## ZrSiO4 (zirconium orthosilicate) (I41/amd, tetragonal), complex formed by H at an interstitial site and a vacant Zr site, charge -1, C1 symmetry, local vibrational mode: the 2nd highest of 3, mainly a stretch of Si-O, in a phonon gap
r²SCAN results
remark: its lab check passed, but had no case like this
harmonic vibrational wavenumber: 766 cm^-1
harmonic wavenumber after ¹⁶O → ¹⁸O isotopic substitution of the defect's oxygen: 741 cm^-1
harmonic LVM frequency ω with one ³⁰Si instead of ²⁸Si at a distance of 1.71 Å from the defect O atom: 759 cm^-1